DFT results

Task: estimate the rev-vdW-DF2 result for a cluster of 5 Fe atoms on adsorbate-free Si(100) in the p(2×2) buckled-dimer reconstruction (no chemical reaction with the support) (remark: the same calculation in r2SCAN+rVV10 missed its lab check; an atom lies within the surface; rests on an intact structure that is metastable against reacting with the surface; the flat form isn't level).
Answer: heaped or upright minus flat-lying energy difference 0.66 eV

Task: estimate the HSE06+D3(BJ)//r²SCAN+rVV10 result for Fe_6/β-Si3N4(10-10) with surface NH2 and NH densities of 4.5 and 4.5 nm⁻², respectively (no chemical reaction with the support) (remark: the same calculation in r2SCAN+rVV10 missed its lab check; the program warned about an electronic state; the flat form isn't level).
Answer: heaped or upright minus flat-lying energy difference -2.31 eV

Task: estimate the r²SCAN+rVV10 result for Mn_6 on F-terminated TiN(111), F filling every site of the next N layer (no chemical reaction with the support) (remark: this method missed its lab check; a larger cell may hold a lower, longer shape; rests on an intact structure that is metastable against reacting with the surface; an idealized termination).
Answer: heaped or upright minus flat-lying energy difference -1.15 eV